| formula | space group | method | result |
|---|---|---|---|
| trigonal Mo₂Se₄TaTe₂ | P3m1 | r2SCAN+rVV10 | nearest neighbours (Mo–Se) 2.55 Å; nearest neighbours (Ta–Te) 2.78 Å |
| orthorhombic Hf₅Ir₆Sc | Immm | r2SCAN | interband ε2 (3 eV) 15; interband ε2 (5 eV) 14 |